Calculated properties

PBEsol ΔSCF on r2SCAN+rVV10 geometries predicts that a surface Hf atom (bonded to 5 O and Cl, and to F of the adsorbate; 2.8 Å below the adsorbate-free surface's top heavy atom) beside reacted HF (split into F (on Hf) and H (on Cl)) on chlorinated (-111) surface of monoclinic HfO2 carrying 2.3 terminal (singly bonded) and 6.9 bridging Cl per nm² (surface concentration Γ = 0.76 nm⁻²) (remark: its lab check passed, but had no case like this; other products may be lower; less sure for a transition metal in a compound) has a Hf 4f7/2 chemical shift referenced to the substrate's own Hf 4f7/2 line of 0.10 eV.